{"formula": "WCrB2", "sg": "I41md", "case": "(110) surface, 6.4 Å film", "xc": "HISS", "workfunction [eV]": 4.90}
{"formula": "Y-Rh-Bi compound YRh2Bi2", "sg": "#59", "case": "(010) facet, d_slab = 9.5 Å", "xc": "TM", "workfunction [eV]": 3.63}
{"formula": "Yb-Pb compound YbPb", "sg": "#123", "case": "(110) facet, d_slab = 5.0 Å", "xc": "r2SCAN", "workfunction [eV]": 2.87}
{"formula": "zirconium oxide Zr2O", "case": "(010) film, ~8 Å thick, outermost Zr replaced by Sn", "xc": "PBEsol+SOC", "workfunction [eV]": 4.20}
{"formula": "Y5GeTe4", "sg": "#87", "case": "(001) facet, d_slab = 6.0 Å", "xc": "r2SCAN", "workfunction [eV]": 3.27}
{"formula": "Ir-Co-Al compound IrCoAl2", "sg": "#123", "case": "(110) facet, d_slab = 8.3 Å", "xc": "r2SCAN", "workfunction [eV]": 4.96}
{"formula": "Cr-Ir compound CrIr2", "sg": "#63", "case": "(001) facet, d_slab = 8.5 Å", "xc": "HSE06", "workfunction [eV]": 5.26}
{"formula": "Pt-Sn compound Pt2Sn", "sg": "#139", "case": "(100) facet, d_slab = 5.9 Å", "xc": "PBEsol", "workfunction [eV]": 4.96}
{"formula": "vanadium boride V3B4", "sg": "#71", "case": "(010) facet, d_slab = 4.5 Å", "xc": "HSE06", "workfunction [eV]": 4.65}
{"formula": "Nb5Pd2", "sg": "I4/mmm", "case": "(100) surface, 8.2 Å film", "xc": "rev-vdW-DF2", "workfunction [eV]": 4.07}
{"formula": "half-Heusler PtYbSb", "case": "(110) facet, d_slab = 11.5 Å", "xc": "PBEsol", "workfunction [eV]": 3.66}
{"formula": "ordered Hf0.5Ti0.5Ge2", "sg": "#38", "case": "(010) facet, d_slab = 3.7 Å", "xc": "AM05", "remark": "doubtful", "workfunction [eV]": 4.17}
{"formula": "SrIn2P2", "sg": "R-3m", "case": "(11-20) surface, 6.1 Å film", "xc": "WC", "remark": "doubtful", "workfunction [eV]": 3.49}
{"formula": "Hf-Ir-Sn compound HfIrSn", "sg": "#216", "case": "(110) facet, d_slab = 4.5 Å", "xc": "PBEsol", "workfunction [eV]": 4.31}
{"formula": "HfGe2BiO8", "sg": "#119", "case": "(100) facet, d_slab = 3.4 Å", "xc": "LDA", "workfunction [eV]": 7.27}
{"formula": "Ca-La-Cu-Ga compound Ca2LaCu4Ga2", "sg": "#12", "case": "(001) facet, d_slab = 16.1 Å", "xc": "r2SCAN", "workfunction [eV]": 2.69}